ZrTi4 (110) [I4/m], 13.9 Å thick film
functional: HSEsol
calculated band-gap energy: 0.0 eV

WNi6Ga [P4/mmm]
functional: r2SCAN+SOC
density of states within about 0.4 eV of the Fermi energy: 0.691 states/eV per atom

BaSrAgSbO6 [I-4]
functional: DFT-PBEsol
remark: doubtful
orientationally averaged electronic relative permittivity εr,∞: 7.850
direction-averaged n(0): 2.802

CaPtGeSi2 [I4mm], Pb-on-Ge substitution, 1-in-9 replacement
functional: BLYP
remark: doubtful: it includes the strain energy of another functional's geometry
ΔE_sub: 1.1 eV

TaCo4Al3 [I4/mmm], Ga-on-Al substitution (site 2 of 2), 1-in-12 replacement
functional: PBEsol+DMFT
highest long-lived on-site d-electron moment in the paramagnetic (PM) phase: 0.346 μ_B
maximum instantaneous local moment of a d shell: 1.396 μ_B

CaF2 [Pnma], Gd-on-Ca substitution, 1-in-8 replacement
functional: DFT-PBEsol
calculated max. energy gap near EF: 3.548 eV
calculated energy of the lowest unoccupied state relative to the highest occupied state: 0.000 eV
measured: undoped CaF2 (fluorite, Fm-3m): band gap = 12.2 eV (low temperature)

TaSn3Te6Se2 [Pm]
functional: r2SCAN+rVV10
ρ: 6.516 g/cm³
mean nearest-neighbor separation: 2.798 angstrom
lattice parameter along the a axis: 7.171 angstrom
b lattice parameter: 3.900 angstrom
unit cell dimension c: 13.31 angstrom
∠(a, c) of the conventional cell: 90.88 degrees

NaSrBi, (10-10)-oriented film, around 7 Å in thickness, indices relative to the ordered structure's axes, outermost Sr exchanged for Ba
functional: DFT-HSE06
electron affinity (EA): 2.2 eV

Y4Ge2N [I4/mmm], (001) surface, 15.1 Å film
functional: DFT-r2SCAN
mean nearest-neighbor separation: 2.590 angstrom
separation of the film's two opposite outermost atomic planes: 12.68 angstrom
shortest interatomic distance: 2.282 angstrom

orthorhombic LaGaO3 [Pnma], Ti-on-La substitution, 1-in-8 replacement
functional: RS-DDH
remark: doubtful
calculated max. energy gap near EF: 3.496 eV
measured: undoped LaGaO3 (orthorhombic perovskite, Pnma): band gap = 4.4 eV

ZrPd6Si4 [P-6m2], In-on-Pd substitution (4-fold site), 1-in-18 replacement
functional: DFT-r2SCAN
lattice parameter along the a axis: 7.169 angstrom
unit cell dimension c: 3.757 angstrom
average distance from the dopant site to its 4 nearest neighbors: 2.623 angstrom
relative change in mean atomic volume: 1.706 %

W5MoIr5Cu [Pm], neutral vacancy on the W sublattice (site 1 of 5), supercell of 24 atoms
functional: optB86b-vdW
density of states within about 0.4 eV of the Fermi energy: 0.749 states/eV per atom

WMo3Ru4 [P-6m2]
functional: AM05
remark: doubtful: it includes the strain energy of another functional's geometry
E_form: 0.1 eV atom⁻¹

Ir3Ge [I4/mcm]
functional: DFT-HSE06
calculated band-gap energy: 0.0 eV

C54 TiSi2, Re-on-Si substitution, 1-in-24 replacement
functional: HISS+SOC
density of states within about 0.4 eV of the Fermi energy: 0.287 states/eV per atom

Si (110) [Ia-3], 7.0 Å film with H-terminated surfaces
functional: DFT-HSE06
valence band maximum below the vacuum level: 5.1 eV

BaMgF4 [Cmcm], (010) surface, 7.2 Å film
functional: DFT (LDA)
valence band maximum below the vacuum level: 8.5 eV

B20 NiSi [P2_13], Rh-on-Si substitution, 1-in-16 replacement
functional: HISS
density of states within about 0.4 eV of the Fermi energy: 0.200 states/eV per atom

CdHg2Zn2S5 [Cm]
functional: PET-OMat-S (machine-learned potential)
E_form: -0.5 eV atom⁻¹

Zr3Rh2PdAl3 [P-62m]
functional: DFT-PBEsol
density of states within about 0.2 eV of the Fermi energy: 0.494 states/eV per atom

MoTlOI4 [C2], ultrathin sheet, 3L
functional: HISS
remark: not the ground state
valence band maximum below the vacuum level: 6.4 eV

ScIrGa [P-62m]
functional: DFT-PBEsol
V/N: 17 Å³/atom

K2VFCl4 [P4/mmm], neutral vacancy on the vanadium sublattice, 32-atom host supercell, chemical potentials taken from the elemental phases
functional: DFT-PBEsol
E_form: 4.9 eV

FrK2CrO4 (100) [I-42m], 12.7 Å thick film
functional: DFT-r2SCAN
surface energy: 0.4 J/m2